Simulation summary

Formula, Space group, System, Functional, Energy relative to the unstrained cell [meV/atom], "Mean in-plane stress, positive in tension [GPa]"
ordered Si₀.₅Ge₀.₂₅Sn₀.₂₅, #156, -3% biaxial strain in the (10-10) plane, GFN1-xTB (tight binding), 19.08, -4.073